crystal  functional  result
SrBi$_2$O$_4$ (100) [C2/m] covered by CdZnTe$_2$ (100) [P$\bar{4}$m2] [zincblende (110)], coincidence cell 2  r2SCAN+rVV10  interface separation energy 0.285 J/m²; minimum distance across the interface d$_{min}$ 2.25 Å; interfacial dipole energy 1.08 eV
AuZn (100) [Pm$\bar{3}$m] covered by PdTe (10$\bar{1}$0) [P6$_3$/mmc]  r2SCAN+rVV10  interface separation energy 1.43 J/m²; minimum distance across the interface d$_{min}$ 2.53 Å; ΔΦ (PdTe relative to AuZn) 0.593 eV